amorphous InGaZnO4 with a low mass density of 5.24 g cm⁻³, O atom (neighbours Ga at 1.81 Å (which has 4 O), Zn at 1.90 Å (4 O), Zn at 1.95 Å (4 O)), defect-free, quenched sample 6, 1 eV broadening, energy scale calibrated to ZnO's measured peak
functional: LAK with a full core hole on r²SCAN geometries
remark: not checked against measurements; a learned potential made the glass
O K-edge absorption cross section at the 1st of 3 peaks: 1.00 Mb
σ_peak (O K-edge, 2nd of 3 peaks): 0.60 Mb
oxygen K-edge X-ray absorption cross section at peak 3 of 3: 0.51 Mb